With r²SCAN, we obtain for NbTa2CN2 (P-6m2) an enthalpy of formation of -1.02 eV per atom. Calculations on Li2SiN2 (I4/mmm) (using the Li2CN2 cell parameters) with HSE06 yield a calculated Eg of 1.52 eV.